Ca2AgIn3 (space group Pmm2)
functional: r²SCAN
formation energy: -0.50 eV per atom

Be₂Cl₈MnRb (space group P1̄, triclinic)
functional: r²SCAN+U+rVV10
formation energy: -1.59 eV per atom

CuHfSi₂ (space group P4/nmm, tetragonal)
functional: r²SCAN
formation energy: -0.47 eV per atom

F₆HgMgSr (space group P3̄1c, trigonal)
functional: r²SCAN
formation energy: -3.17 eV per atom

AgCl₅Mn (space group Cc, monoclinic)
functional: r²SCAN+U+rVV10
formation energy: -0.89 eV per atom

B₂Co₅MnTi₂ (space group P4/mbm, tetragonal)
functional: r²SCAN
formation energy: -0.45 eV per atom

PaSc2Fe2 (space group Immm)
functional: r²SCAN
formation energy: -0.04 eV per atom

AlNaP₃Sr₂ (space group C2/m, monoclinic)
functional: r²SCAN
formation energy: -1.07 eV per atom

Pb3SnBr8 (space group R-3m)
functional: r²SCAN+rVV10
formation energy: -0.96 eV per atom

Hf₂K₃LiTe₆ (space group C2/m, monoclinic)
functional: r²SCAN+rVV10
formation energy: -1.16 eV per atom

RbNd(CO3)2 (space group C2/c)
functional: r²SCAN
formation energy: -2.29 eV per atom

MnNi₄Zn (space group C2/m, monoclinic)
functional: r²SCAN
formation energy: -0.12 eV per atom

PdPt₅Zn₂ (space group Pbam, orthorhombic)
functional: r²SCAN
formation energy: -0.36 eV per atom

Cr₂Ga (space group I4/mmm, tetragonal)
functional: r²SCAN
formation energy: -0.08 eV per atom

AsCLa₃ (space group Cmcm, orthorhombic)
functional: r²SCAN+rVV10
formation energy: -0.81 eV per atom

Cr3Ti2O12 (space group Pbcn)
functional: r²SCAN+U
formation energy: -2.21 eV per atom

CuErO₃ (space group Pbcm, orthorhombic)
functional: r²SCAN
formation energy: -2.34 eV per atom

CsNpWO6 (space group Imma)
functional: r²SCAN
formation energy: -2.72 eV per atom

O₆RhSr₂Zn (space group P2₁/c, monoclinic)
functional: r²SCAN
formation energy: -1.90 eV per atom

InSr₁₂Zn₅ (space group Immm, orthorhombic)
functional: r²SCAN
formation energy: -0.16 eV per atom

Se₅Ti₃ (space group P1̄, triclinic)
functional: r²SCAN
formation energy: -1.34 eV per atom

O₆SbTlW (space group Ima2, orthorhombic)
functional: r²SCAN
formation energy: -1.83 eV per atom

LaPd8Al4 (space group I4/mmm)
functional: r²SCAN
formation energy: -0.83 eV per atom

CoLa₂O₆Rh (space group C2/m, monoclinic)
functional: r²SCAN+U
formation energy: -2.51 eV per atom

Ga₃V₇ (space group C2/m, monoclinic)
functional: r²SCAN
formation energy: -0.26 eV per atom

Mg3AgZn2 (space group Cmmm)
functional: r²SCAN
formation energy: -0.12 eV per atom

LaNi₃Pt₂ (space group P6/mmm, hexagonal)
functional: r²SCAN
formation energy: -0.51 eV per atom

AlNi₆Sc₂ (space group P3̄m1, trigonal)
functional: r²SCAN
formation energy: -0.41 eV per atom

NbGe (space group Cmcm)
functional: r²SCAN
formation energy: -0.38 eV per atom

Ba2PdZn7 (space group P-4m2)
functional: r²SCAN
formation energy: -0.27 eV per atom

C₈H₅BrN₄ (space group P2₁/c, monoclinic)
functional: r²SCAN+rVV10
formation energy: 0.09 eV per atom

AlCu₃S₄ (space group I4̄2m, tetragonal)
functional: r²SCAN
formation energy: -0.63 eV per atom